Calculated properties

C_O + F near the interface of amorphous Al2O3 on amorphous InGaZnO4 (6.3 Å from interface 2 on the amorphous InGaZnO4 side) was studied in r2SCAN meta-GGA (remark: one site in one model; includes a wider rearrangement of the stack; an unsure charge correction; not checked against measurements), where its binding energy (positive if bound) relative to interstitial F 6.3 Å into the amorphous InGaZnO4 (Fermi level at the VBM of amorphous InGaZnO4) equals 2.79 eV, its binding energy (positive if bound) relative to interstitial F 6.3 Å into the amorphous InGaZnO4 (Fermi level at mid-gap of amorphous InGaZnO4) equals 3.00 eV and its binding energy (positive if bound) relative to interstitial F 6.3 Å into the amorphous InGaZnO4 (Fermi level at the CBM of amorphous InGaZnO4) equals 3.00 eV.